Calculated properties

- AlSb (space group F-43m), (110) surface, 17.6 Å film: PET-MAD-S 1.6 (machine-learned potential) surface energy γ 0.66 J/m²
- AlN (space group Fm-3m), (001) surface, 12.2 Å film: PBE surface energy γ 1.33 J/m²
- AgTe2Se (space group I4/mmm), (100) surface, 5.8 Å film: PBE surface energy γ 0.28 J/m²
- ordered PbS0.6Te0.4 (space group R-3m, no. 166), (11-20) surface plane, 6.5 Å film: PET-MAD-S 1.6 (machine-learned potential) surface energy γ 0.55 J/m²
- Pt2Bi3Sb (space group R-3, no. 148), (0001) surface plane, 7.9 Å film: PET-MAD-S 1.6 (machine-learned potential) surface energy γ 0.61 J/m²
- thortveitite-type scandium disilicate, (110) surface plane, 10.2 Å film: SevenNet-0+D3(BJ) (machine-learned potential) surface energy γ 1.14 J/m²
- HfVGe (space group I4/mmm, no. 139), (001) surface plane, 21.6 Å film: LDA (remark: doubtful: it includes the strain energy of another functional's geometry) surface energy γ 1.99 J/m²
- orthorhombic calcium hydride, (010) surface plane, 7.1 Å film: PET-OMAD-S (machine-learned potential) surface energy γ 0.75 J/m²
- CaMg (space group R-3m, no. 166), (11-20) surface plane, 14.8 Å film: PBE surface energy γ 0.48 J/m²
- TiVO4 (space group I-4m2, no. 119), (100) surface plane, 7.5 Å film: PET-OMat-S (machine-learned potential) surface energy γ 0.47 J/m²
- alpha-molybdenum digermanide, (001) surface plane, 17.1 Å film: PBEsol surface energy γ 2.44 J/m²
- TaWSi4 (space group Cmmm), (010) surface, 8.0 Å film: MACE-MPA-0 (machine-learned potential) surface energy γ 2.05 J/m²